Computed values

Q: What does r2SCAN give for La1 Ni2 (P6/mmm)?
A: The magnetic moment is 0.00 μ_B/atom.